Calculations on a (102)-oriented surface of LiCaGe₂ [No. 62] with r²SCAN yield a surface formation energy of 0.59 J/m^2.
With r2SCAN+rVV10, we obtain for 2H-silicon carbide [No. 186] a magnetic moment per atom of 0.00 Bohr magnetons per atom.
Calculations on Ti₂Co₅SiB₂ [No. 127] with r²SCAN yield a volume per atom of 10.2 Å³ per atom.
Calculations on ScMn₆GaGe₅ [No. 187] with r²SCAN yield a volume per atom of 14.3 Å³ per atom.
With diffusion Monte Carlo on cohesion (with LDA's fixed nodes), we obtain for NaBaPS₄ [No. 11] a cohesive energy E_coh from diffusion quantum Monte Carlo of 3.87 eV/atom.
Calculations on the (01-18) surface of NiRh4Si2 [R-3m] with r²SCAN yield a work function of 4.81 eV.
Calculations on Ni3FeS4 [P-43m] with r²SCAN yield a mean discharge potential against lithium with a lower cut-off of 0.05 V of 1.83 V, a specific capacity for lithium down to 0.05 V of 595 mAh/g and a ΔV/V (Li half-cell, discharged to 0.05 V) of 66 %.
Calculations on La₂Ni₄AlSi₃ [No. 115] with r²SCAN yield a volume per atom of 16.4 Å³ per atom.
Calculations on the (110) surface of Ca3BiP [Pm-3m] with r2SCAN+rVV10 yield a surface formation energy of 0.54 J/m^2.
With r²SCAN, we obtain for La₃Zn₂Ge₂ [No. 71] (no spin) a G of 33.9 GPa and a tensile modulus of 86 GPa.
With PBEsol+DMFT at 600 K with a fixed double counting, paramagnetic, we obtain for Ti₄Sn [No. 11] (double counting: fixed, bands: pbesol, kelvin: 600) a paramagnetic DMFT band gap of 0.0 eV, a DFT+DMFT mass enhancement factor of 1.35, a DMFT electronic specific heat coefficient per formula unit of 26.6 mJ/(mol K²), a maximum persistent local magnetic moment along one axis in the paramagnetic state (DMFT) of 0.39 μB and a maximum root-mean-square z component of the instantaneous local moment in DMFT of 1.71 μB.
With r2SCAN, quasi-harmonic to first order, we obtain for CdAsP [No. 24] a direction-averaged linear expansion coefficient αL(300 K) computed with the r2SCAN functional of 8.5 ppm/K, a r2SCAN average linear TEC in the range 300–1000 K of 9.1 ppm/K, an average Grüneisen parameter at 300 K (r2SCAN) of 0.73, a constant-volume thermal pressure coefficient at 300 K from the r2SCAN functional of 1.16 MPa/K, a linear thermal expansion coefficient along the a axis at 300 K (r2SCAN) of 7.9 ppm/K and a linear thermal expansion coefficient along the b axis at 300 K (r2SCAN) of 3.6 ppm/K.
With r²SCAN, we obtain for the (111) surface of LiCaAs [Pnma] a surface formation energy of 0.87 J/m^2.
Calculations on a (10-12)-oriented surface of CaCuBi [No. 194] with r²SCAN yield a surface formation energy of 0.65 J/m^2.
Calculations on a (13-1)-oriented surface of TiGeSi [No. 15] with r²SCAN yield a work function of 4.22 eV.
Calculations on Mn₄Co₅Ga [No. 123] with PBEsol+DMFT at 600 K with a fixed double counting yield a DMFT magnetic-ion character of the band-edge states (lesser of the two edge values, 0 if there is no gap or a broad band defines it) of 0.00 % and a mean long-time local moment on manganese in dynamical mean-field theory of 3.28 μB.